We ran r2SCAN on SrAgSbS3 [P21/m, No. 11] and found that its 4d orbital population per Ag atom (occupied states) is 9.8, its barycentre of the filled part of the Ag 4d band referenced to the valence band edge Ev is -3.66 eV, its 5s orbital population per Sb atom (occupied states) is 1.9, its barycentre of the filled part of the Sb 5s band referenced to the valence band edge Ev is -8.33 eV, its 5p orbital population per Sb atom (occupied states) is 2.3 and its 3p orbital population per S atom (occupied states) is 4.9. We ran r2SCAN on BiInTeO6 [P-31c] and found that its 5p orbital population per In atom (occupied states) is 0.7, its barycentre of the filled part of the In 5p band referenced to the valence band edge Ev is -3.85 eV, its 5s orbital population per Te atom (occupied states) is 0.7, its barycentre of the filled part of the Te 5s band referenced to the valence band edge Ev is -9.83 eV, its 5p orbital population per Te atom (occupied states) is 1.3 and its barycentre of the filled part of the Te 5p band referenced to the valence band edge Ev is -5.64 eV. When Ti5AuZn4 [Pmmm, No. 47] is calculated with r2SCAN, the 3d orbital population per Ti atom (occupied states) is 3.1, the occupied Ti 3d band center relative to the Fermi level is -1.41 eV, the 5d orbital population per Au atom (occupied states) is 9.5, the occupied Au 5d band center relative to the Fermi level is -5.38 eV, the 3d orbital population per Zn atom (occupied states) is 9.9 and the occupied Zn 3d band center relative to the Fermi level is -7.22 eV. We ran r2SCAN+rVV10 on La7As5Te [Cmcm] and found that its 5d orbital population per La atom (occupied states) is 2.0, its 4f orbital population per La atom (occupied states) is 0.1, its occupied La 4f band center relative to the Fermi level is -2.10 eV, its 4s orbital population per As atom (occupied states) is 1.5, its occupied As 4s band center relative to the Fermi level is -10.41 eV and its 4p orbital population per As atom (occupied states) is 3.7. When Na2BiInSe4 [P2/m, No. 10] is calculated with r2SCAN+rVV10, the 4p orbital population per Se atom (occupied states) is 4.8 and the barycentre of the filled part of the Se 4p band referenced to the valence band edge Ev is -1.99 eV. We ran r2SCAN+rVV10 on C20H44Li2N4 [P-1, No. 2] and found that its 2p orbital population per C atom (occupied states) is 3.0, its barycentre of the filled part of the C 2p band referenced to the valence band edge Ev is -6.35 eV, its 2p orbital population per N atom (occupied states) is 3.7, its barycentre of the filled part of the N 2p band referenced to the valence band edge Ev is -4.18 eV, its 1s orbital population per H atom (occupied states) is 0.7 and its barycentre of the filled part of the H 1s band referenced to the valence band edge Ev is -6.33 eV. We ran r2SCAN on MgHf2Zr3N6 [C2/m] and found that its 5d orbital population per Hf atom (occupied states) is 2.3, its occupied Hf 5d band center relative to the Fermi level is -4.70 eV, its 4d orbital population per Zr atom (occupied states) is 2.4, its occupied Zr 4d band center relative to the Fermi level is -4.20 eV, its 2p orbital population per N atom (occupied states) is 4.2 and its occupied N 2p band center relative to the Fermi level is -5.05 eV. When ThBrF3 [Pnma, No. 62] is calculated with r2SCAN, the 6d orbital population per Th atom (occupied states) is 1.2, the barycentre of the filled part of the Th 6d band referenced to the valence band edge Ev is -4.64 eV, the 5f orbital population per Th atom (occupied states) is 0.5, the barycentre of the filled part of the Th 5f band referenced to the valence band edge Ev is -3.84 eV, the 4p orbital population per Br atom (occupied states) is 5.3 and the barycentre of the filled part of the Br 4p band referenced to the valence band edge Ev is -1.03 eV. We ran r2SCAN on Cu2Au5Zn [I4/mmm, No. 139] and found that its 3d orbital population per Cu atom (occupied states) is 9.8, its occupied Cu 3d band center relative to the Fermi level is -2.50 eV, its 5d orbital population per Au atom (occupied states) is 9.8, its occupied Au 5d band center relative to the Fermi level is -4.80 eV, its 3d orbital population per Zn atom (occupied states) is 10 and its occupied Zn 3d band center relative to the Fermi level is -7.72 eV. When LaY4As5 [C2/m, No. 12] is calculated with r2SCAN+rVV10, the 4p orbital population per As atom (occupied states) is 4.0 and the occupied As 4p band center relative to the Fermi level is -2.12 eV. We ran r2SCAN on FeTh8S17 [C2/m, No. 12] and found that its 3d orbital population per Fe atom (occupied states) is 6.3, its barycentre of the filled part of the Fe 3d band referenced to the valence band edge Ev is -3.19 eV, its 6d orbital population per Th atom (occupied states) is 2.2, its 5f orbital population per Th atom (occupied states) is 0.6, its barycentre of the filled part of the Th 5f band referenced to the valence band edge Ev is -2.62 eV and its 3p orbital population per S atom (occupied states) is 4.6. When Li2HfZrO2N2 [P4/mmm, No. 123] is calculated with r2SCAN, the 2p orbital population per N atom (occupied states) is 4.3 and the barycentre of the filled part of the N 2p band referenced to the valence band edge Ev is -2.21 eV. When CaNiPaS4 [P21/m, No. 11] is calculated with r2SCAN, the 3d orbital population per Ni atom (occupied states) is 8.7, the occupied Ni 3d band center relative to the Fermi level is -1.88 eV, the 6d orbital population per Pa atom (occupied states) is 2.8, the 5f orbital population per Pa atom (occupied states) is 1.7, the occupied Pa 5f band center relative to the Fermi level is -1.83 eV and the 3p orbital population per S atom (occupied states) is 4.6. When FrSb2Se4 [P-1, No. 2] is calculated with r2SCAN+rVV10, the 5s orbital population per Sb atom (occupied states) is 1.8, the barycentre of the filled part of the Sb 5s band referenced to the valence band edge Ev is -8.56 eV, the 5p orbital population per Sb atom (occupied states) is 2.6, the 4p orbital population per Se atom (occupied states) is 4.5 and the barycentre of the filled part of the Se 4p band referenced to the valence band edge Ev is -2.38 eV. We ran r2SCAN on Sc2PtSn2 [C2/m] and found that its 5p orbital population per Sn atom (occupied states) is 3.1 and its occupied Sn 5p band center relative to the Fermi level is -3.20 eV. When LiSb(BO3)2 [P21/c, No. 14] is calculated with r2SCAN, the 5s orbital population per Sb atom (occupied states) is 0.7, the barycentre of the filled part of the Sb 5s band referenced to the valence band edge Ev is -9.08 eV, the 5p orbital population per Sb atom (occupied states) is 1.1, the barycentre of the filled part of the Sb 5p band referenced to the valence band edge Ev is -5.71 eV, the 2p orbital population per B atom (occupied states) is 1.0 and the barycentre of the filled part of the B 2p band referenced to the valence band edge Ev is -4.63 eV.